Task: estimate the RPBE result for Ge diffusion along the Cu(111)/N-terminated WC-type TaN(0001) coincidence interface (4:3 heterointerface supercell, azimuthal angle 30°, misfit strain of -0.6% and -0.6% accommodated in TaN) (remark: the same calculation in r2SCAN missed its lab check; an idealized interface).
Answer: ΔE$_{sub}$ of Ge relative to the most stable Ge state there 0.00 eV and energy of the Ge–vacancy pair on the Cu lattice sites above the Ge ground-state configuration there 0.12 eV